Simulation summary

r2SCAN+rVV10 run on bare β-Ga2O3(010), surface Ga atom (bonded to 3 O, and to I of the adsorbate; 0.1 Å below the adsorbate-free surface's top heavy atom; one of 2 alike) beside reacted SiH2I2 (split into SiH2 (on O) and 2 × I (on Ga)), coverage 0.73 per nm² (remark: the surface is metastable, as it has a lower form; other products may be lower) finished: minimum Ga–O bond length = 1.80 angstrom, longest Ga-O bond distance = 1.86 angstrom, interatomic distance of the Ga-I bond (substrate to adsorbate) = 2.75 angstrom
r2SCAN+rVV10 run on bare a-InGaZnO4, surface Ga atom (bonded to 3 O, and to N of the adsorbate; 2.6 Å below the adsorbate-free surface's top heavy atom) beside the adsorbed product of the step Hf(NMe2)3* → Hf(NMe2)2* + NMe2* (earlier: Hf(NMe2)4 dissociates at its bond to NMe2), coverage = 0.86/nm2 (remark: one small patch, and a learned potential made the glass; the product may have lower forms) finished: minimum Ga–O bond length = 1.81 angstrom, longest Ga-O bond distance = 1.89 angstrom, interatomic distance of the Ga-N bond (substrate to adsorbate) = 1.92 angstrom